DFT (r2SCAN) predicts that a sheet of Hf2S2TeSe has an EA of 4.88 eV. hybrid DFT (HSE06) gives Hf$_{4}$CoAg in P4/mmm a calculated band-gap energy of 0.00 eV. PET-MAD-S 1.6 (machine-learned potential) predicts that a neutral C-on-N antisite (C$_\text{N}$) in Ti$_{8}$C$_{3}$N$_{2}$ in C2/m (supercell size: 26 atoms, reference: pure elements) has a formation energy of 2.13 eV. hybrid DFT (HSE06) predicts that a neutral Ta vacancy (next to 3 Mo, 4 Si and 8 Ta) in Ta3MoSi2 in Fmm2 (36-atom cell) has a density of electronic states g(E) within roughly 0.4 eV on either side of the Fermi level of 0.490 states/eV per atom. sX-LDA predicts that Mg$_{6}$Sn$_{2}$O in P-3m1 has a calculated band-gap energy of 0.00 eV. hybrid DFT (HSE06) predicts that Au$_{3}$Cu$_{2}$ in I4/mmm (remark: doubtful: it includes the strain energy of another functional's geometry) has a formation energy of -0.07 eV per atom. HISS predicts that VPd$_{2}$ in Immm has a density of electronic states g(E) within roughly 0.2 eV on either side of the Fermi level of 0.605 states/eV per atom and a mean carrier speed at the Fermi energy of 5.539 10⁵ m/s. DFT (r2SCAN) predicts that Re substituting for Al (Re$_\text{Al}$) (next to 1 N) in Al$_{6}$C$_{3}$N$_{2}$ in R-3m (1 out of 24) (remark: doubtful: the result may have an error that comes from the set-up or the analysis) has a maximum atom-resolved spin moment of 0.036 μ_B. DFT-PBEsol predicts that perovskite KVF$_{3}$ in Pm-3m (remark: not the ground state) has a maximum atom-resolved spin moment of 2.349 μ_B. DFT (r2SCAN) gives Cu substituting for Mg (Cu$_\text{Mg}$) in Mg$_{2}$AuIn in P4/mmm (1 out of 16) a substitution energy E$_{sub}$ of 1.01 eV. SevenNet-0 (machine-learned potential) gives YHfN$_{2}$ in R-3m an elastic stiffness c44 of 101.3 GPa, a Poisson's ratio ν$_{H}$ in the Hill approximation of 0.266, an aggregate compressional wave velocity V$_{P}$ of 5.649 km/s, an isotropic aggregate V$_{S}$ of 3.189 km/s and a Debye temperature from elastic constants of 448.7 K. DFT (LDA) predicts that Br substituting for S (site 1 of 2) in SnHgS2 in P3m1 (1 in 18) (remark: doubtful: it includes the strain energy of another functional's geometry) has a substitution energy E$_{sub}$ of -0.09 eV. AM05 predicts that Sn substituting for Si (Sn$_\text{Si}$) in Sc$_{3}$PdAl$_{3}$Si$_{2}$ in P31m (1 out of 6) (remark: doubtful: the average over energy may be far from the value at the Fermi level itself, and can even change the other way) has a density of electronic states g(E) within roughly 0.4 eV on either side of the Fermi level of 0.440 states/eV per atom. hybrid DFT (HSE06) gives Pb substituting for Ru (Pb$_\text{Ru}$) in B2 RuSi (1 out of 16) a density of electronic states g(E) within roughly 0.4 eV on either side of the Fermi level of 0.225 states/eV per atom. hybrid DFT (HSE06) predicts that the (010) surface of KAuCdS2 in P2/c (10.7 Å film) has a surface energy of 0.44 J m⁻². DFT (r2SCAN) predicts that Ge substituting for Ga in Zr6CuGa2 in P31m (1 in 12) has a lattice parameter along the a axis of 7.781 Å, a lattice parameter c of 3.466 Å, a doped-site bond distance d$_{avg}$, averaged over the 9 nearest neighbours of 2.906 Å and a per-atom volume change ΔV/V$_{0}$ of -0.083 %. vdW-DF3-opt1 predicts that the (010) surface plane of MgSn$_{5}$Te$_{6}$ in C2/m (film thickness 6.6 Å) has an E$_{vac}$ − E$_{F}$ of 4.65 eV. hybrid DFT (HSE06) gives a neutral Ge vacancy in La6SiGe2Se3 in C2/m (36-atom cell, from the pure elements) (remark: doubtful: it includes the strain energy of another functional's geometry) a formation energy of 1.87 eV. LC-ωPBE predicts that Cd$_{3}$PbTa$_{4}$O$_{14}$ in R-3m (remark: doubtful: it includes the strain energy of another functional's geometry) has an alloy formation enthalpy from the Fd-3m parent compounds Pb$_{2}$Ta$_{2}$O$_{7}$ and Cd$_{2}$Ta$_{2}$O$_{7}$ of -21.41 meV/atom. DFT-PBEsol predicts that the (100) surface of BeZnS2 in Pna21 (9.3 Å film) has an E$_{vac}$ − E$_{VBM}$ of 6.20 eV. hybrid DFT (HSE06) predicts that Se substituting for vanadium (Se$_\text{V}$) in scheelite-type ScVO$_{4}$ (1 out of 8) has a calculated occupied-unoccupied gap of 1.870 eV, a M$_{tot}$ per cell of 1 μ_B and a maximum atom-resolved spin moment of 0.799 μ_B. DFT (LDA) predicts that the (110) surface plane of RhAuCu$_{2}$ in P4/mmm (film thickness 5.8 Å) has an E$_{vac}$ − E$_{F}$ of 5.27 eV. hybrid DFT (HSE06) predicts that the (110) surface plane of CoPt$_{3}$ in Pmmm (film thickness 4.4 Å) has a magnetic moment per atom of 0.88 μB/atom. DFT (r2SCAN) gives a neutral Rh-site vacancy (V$_\text{Rh}$) in AgRhF$_{5}$ in C2/c (calculated in a cell of 28 atoms) a density of electronic states g(E) within roughly 0.4 eV on either side of the Fermi level of 0.410 states/eV per atom, a spin polarization near the Fermi level of -60.52 %, a M$_{tot}$ per cell of 3 μ_B and a maximum atom-resolved spin moment of 0.582 μ_B.